r2SCAN+rVV10 shifted to the HSE06 gap gives C$_{18}$H$_{34}$MgN$_4$O$_{14}$ (P-1, triclinic) an index of refraction at 589 nm along a principal axis tilted 19° from a of 1.49, an index of refraction at 589 nm for light polarized 16° from the c-axis of 1.68 and a RI at 589 nm (vibration direction 11° from b) of 1.80.

r2SCAN gives the 99Ru Mössbauer spectrum of Ru4O3F9 (P1) a ⟨δ⟩ relative to Ru metal of -0.51 mm/s.

r2SCAN predicts that CoIr4 (R-3m) has a bulk modulus K of 337 GPa.

r2SCAN+rVV10 gives Ba3Th2HfAs6 (C2/m) a theoretical E$_g$^dir (with SOC) of 0.39 eV.

r2SCAN gives SnNi$_2$Mg (P6$_3$/mmc, hexagonal) an average atomic basin volume of magnesium from Bader analysis of 5.6 Å^3, an average atomic basin volume of nickel from Bader analysis of 16.0 Å^3 and an average atomic basin volume of tin from Bader analysis of 21.7 Å^3.

r2SCAN gives SnCoZr (P-62m, hexagonal) an optical absorption per unit volume of a small spherical particle in water between 400 and 700 nm of 10 μm²/μm³ and an optical absorption per unit volume of a small spherical particle in water between 700 and 1350 nm of 2.8 μm²/μm³.

r2SCAN gives GaZnCuRh (Pmmm, orthorhombic) an EFG V$_{zz}$ (Rh) of -3.15 ×10²¹ V/m², an asymmetry parameter of the electric field gradient at Rh of 0.07, an EFG V$_{zz}$ (Cu) of 4.10 ×10²¹ V/m², an asymmetry parameter of the electric field gradient at Cu of 0.53, a Cu NQCC (absolute value) of 21.8 MHz and a highest NQR transition frequency for Cu of 11.4 MHz.

r2SCAN gives Sn$_4$Pt$_3$NiLa$_2$ (P-4m2, tetragonal) an imaginary part of the interband dielectric function at 3 eV of 10 and an imaginary part of the interband dielectric function at 5 eV of 8.2.

r2SCAN gives Zn$_{10}$Ni$_2$La (Fmmm, orthorhombic) an elastic modulus c$_{11}$ of 181 GPa, an elastic modulus c$_{12}$ of 63.3 GPa, an elastic modulus c$_{13}$ of 58.7 GPa, an elastic modulus c$_{22}$ of 156 GPa, an elastic modulus c$_{23}$ of 79.2 GPa and an elastic modulus c$_{33}$ of 137 GPa.

r2SCAN+U gives InCrO3 (Pnma) a bulk modulus K of 213 GPa.

r2SCAN+rVV10 predicts that SnK$_2$Te$_3$ (Cmce, orthorhombic) has an electron occupation of the 3p subshell per potassium atom of 6.0, a barycentre of the filled part of the K 3p band referenced to the valence band edge E$_v$ of -13.79 eV, an electron occupation of the 5s subshell per tin atom of 1.4, a barycentre of the filled part of the Sn 5s band referenced to the valence band edge E$_v$ of -7.40 eV, an electron occupation of the 5p subshell per tin atom of 2.3 and an electron occupation of the 5s subshell per tellurium atom of 1.8.

r2SCAN+rVV10 gives USn2F8 (C2/m) a hole effective mass along b of 12 m0 and a hole effective mass along a* of 44 m0.

r2SCAN predicts that PdZr$_2$Sc (I4/mmm, tetragonal) has a CIE L* of 81, a CIE a* of 1, a CIE 1976 b* coordinate of 5 and a CIE 1976 a,b chroma of 6.

r2SCAN gives Nb$_{10}$Ba$_9$O$_{30}$ (P-1, triclinic) an average atomic basin volume of barium from Bader analysis of 21.1 Å^3, an average atomic basin volume of niobium from Bader analysis of 9.8 Å^3 and an average atomic basin volume of oxygen from Bader analysis of 12.9 Å^3.

r2SCAN+U+rVV10 shifted to the HSE06 gap predicts that NiRbI$_3$ (P6$_3$/mmc, hexagonal) has a refractive index n (λ → ∞) of 2.09, a high-frequency dielectric constant ε$_∞$ of 4.35, a RI at 589 nm of 2.22, a Δn(λ → ∞) of 0.018, a double refraction for 589 nm light of 0.023 and a direct absorption onset at α = 1 μm⁻¹ of 2.80 eV.

r2SCAN predicts that Y$_2$OSe$_2$ (Ibam, orthorhombic) has a c-axis hole effective mass of 0.24 m0, a hole effective mass along b of 0.80 m0 and an effective mass of holes in the a direction of 0.98 m0.